With r2SCAN+rVV10, we obtain for a free-standing (001) film of 6 cation layers cut from tetragonal (P42/nmc) ZrO2 (indexed on a 3.6 × 3.6 × 5.2 Å cell, with 2 HCl taken up on each face per 26 Å² cell) (remark: not checked against measurements) a diagonal component of the surface stress tensor along the 5.08 Å cell edge (tension positive) of -4.10 N/m, a surface stress perpendicular to the 5.08 Å cell edge (tensile positive) of -4.09 N/m and a shear surface stress along the 5.08 Å cell edge (absolute value) of 0.29 N/m.